A Zn atom (bonded to 5 O; to 4 O without the defect; 2.85 Å from the defect) at interstitial H (charge -1; as a hydroxyl; nearest metals Ga at 2.4 Å, Ga at 2.5 Å, Zn at 2.5 Å, Ga at 2.6 Å and In at 2.7 Å) in amorphous InGaZnO4 (cooled at 3 K/ps) was studied in r2SCAN (remark: not checked against measurements; a learned potential made the glass; metals trap two of the electrons, and in HSE06 such forms are almost never as stable as charge +1; includes a lasting rearrangement of the glass; without the cell's charged background, about 0.2 eV higher per unit of positive charge; with the core hole its sign may differ), where its initial-state Zn 1s binding-energy shift (relative to its element's mean in the defect-free film) equals -0.03 eV and its initial-state Zn 1s binding-energy shift (relative to the same atom without the defect) equals -0.01 eV.